{"formula": "TaNI3 adsorbed on the nitrogen-terminated (10-11) face of epsilon-phase TaN", "xc": "rev-vdW-DF2", "remark": "some starts fell apart, so it may be short-lived", "change in work function due to adsorption of one adsorbate per 1.12 nm² [eV]": 0.41, "highest-frequency harmonic mode of the adsorbate [cm^-1]": 823}
{"formula": "bare Rh(111)", "case": "Si atom (bonded to H and 3 Cl) of intact adsorbed SiHCl3, coverage 1.01 per nm²", "xc": "PBEsol ΔSCF on r²SCAN+rVV10 geometries", "remark": "not checked against measurements; at best metastable, as a reacted form is lower", "Si 2p3/2 CLS after adding the surface's pre-adsorption work function (ref. Si bonded to H and 3 Cl in SiHCl3 gas) [eV]": -1.34}
{"formula": "Si dangling bond (backed by two Si and one Ge) with added F near the interface of nitrided SiO2 on Si0.75Ge0.25(110) strained to Si", "case": "depth in Si0.75Ge0.25 = 0.7 Å, relative to interface 1", "xc": "HSE06", "remark": "one site in one model; the site was built around H, so may be tight; a lower structure may be missing; not checked against measurements", "binding energy of F relative to a free F atom (positive if bound), charge state 0 before and after binding [eV]": 5.59, "fluorine binding energy referenced to the free atom (Fermi energy at the Si0.75Ge0.25 valence-band maximum, positive if favourable) [eV]": 5.59, "E_bind(F) (isolated-atom reference, exothermic positive, E_F at midgap of Si0.75Ge0.25) [eV]": 5.59, "BE w.r.t. free F atom (positive = bound, E_F at Si0.75Ge0.25 CB edge) [eV]": 5.38}
{"formula": "hydroxylated wz-ZnO(0001) (5.6 μ-OH nm⁻²)", "case": "surface Zn atom (bonded to 4 O; 1.2 Å below the adsorbate-free surface's top heavy atom; one of 4 alike) beside reacted Si2Cl6 (split into Cl5Si2 (on O) and Cl (on Zn)), adsorption density 0.92 nm⁻²", "xc": "r²SCAN+rVV10", "remark": "the slab has an unscreened polarization field; other products may be lower", "shortest Zn–O bond length [Å]": 1.97, "longest Zn–O bond length [Å]": 1.99}
{"formula": "monoclinic HfO2", "case": "substitutional Se impurity at the O site, charge +1, spin 1/2, on the O site with 3 Hf at a mean 2.08 Å, about C1 symmetry, nucleus: O with 4 Hf at 2.17 to 2.27 Å, 2.81 Å from the atom with the most spin", "xc": "DD-PBE0 on HSE06 geometries", "remark": "this charge is never the stable one", "isotropic ¹⁷O HFCC [MHz]": -26.0, "A_dip(¹⁷O) (A∥ = A_iso + 2A_dip) [MHz]": -9.55, "e²qQ/h for ¹⁷O [MHz]": -0.61, "spin-up minus spin-down electron count in the atom's Voronoi cell [electrons]": 0.065}
{"formula": "wurtzite GaN", "sg": "P6_3mc", "case": "substitutional Ir impurity at the Ga site, q = +1, S = 1/2, approximate Cs symmetry", "xc": "DD-PBE0 on HSE06 geometries", "sum of Ga atomic spin populations [electrons]": 0.06, "sum of Ir atomic spin populations [electrons]": 0.56, "sum of N atomic spin populations [electrons]": 0.38}
{"formula": "atomic O adsorbed on Ir(111) precovered with 2.5 Me-amd per nm²", "case": "1.61 nm² cell, Me-amd: N,N'-dimethylacetamidinate", "xc": "rev-vdW-DF2", "remark": "this method missed its lab check on clean surfaces", "E_form using H2O gas and H2 gas as references [eV]": 0.40}
{"formula": "Si_db (back-bonded to two Si and one O) in the vicinity of the interface of HfO2/SiO2 on a Si(001) substrate (model no. 2)", "case": "0.5 Å into the Si from interface 1, the upper (001) face of Si against SiO2, total charge 0, reaction: Si• + HCl → Si-Cl + H", "xc": "LC-ωPBE", "remark": "one path at one site in one model; not checked against measurements", "energy barrier from the initial state to the transition state [eV]": 0.80, "reverse reaction barrier [eV]": 0.80, "reaction energy [eV]": 0.00}
{"formula": "pre-reaction complex of the gas-phase protolysis W(CH3)6 + HCOOH → W(HCOO)(CH3)5 + CH4", "case": "S = 0", "xc": "ωB97X-D3(BJ)", "r(H–C) for the bond made in the reaction [Å]": 2.27, "Mayer bond index of the H-C bond that the reaction creates": 0.04}
{"formula": "NiSi2", "sg": "Fm-3m", "case": "W impurity, Δμ_i ≤ 0 and vacancy E_f ≥ 0 as the only bounds on the rich limits, no limits from other compounds", "xc": "optB86b-vdW on r²SCAN geometries", "remark": "the same calculation in r2SCAN missed its lab check", "equilibrium activation energy for diffusion by the Ni vacancy mechanism, relative to its most stable site (Ni-rich limit) [eV]": 6.41, "Q (V_Ni mechanism, equilibrium, Si-rich, from the most stable site) [eV]": 4.45}
{"formula": "bare (0001)-oriented ruthenium surface", "case": "O atom (bonded to C and Ti, and to Ru of the surface; one of 3 alike) of intact adsorbed Ti(OiPr)4, adsorption density 0.63 nm⁻²", "xc": "RPBE ΔSCF on r²SCAN+rVV10 geometries", "remark": "its lab check passed, but had no case like this", "O 1s BE (vs. E_F, one-point calibration to experiment) [eV]": 531.58}
{"formula": "bare (0001)-oriented cobalt surface", "case": "F atom (bonded to W, and to 2 Co of the surface) of intact adsorbed WF6, adsorption density 1.19 nm⁻²", "xc": "r²SCAN on r²SCAN+rVV10 geometries", "remark": "partly dissociated, with a bond stretched by over 18%", "ground-state Bader charge of F [e]": -0.70, "final-state Bader charge of F, including the core-hole charge [e]": -0.06, "Bader electron gain ΔN of the adsorbate in response to core ionization (overestimates the transferred charge)": 0.55}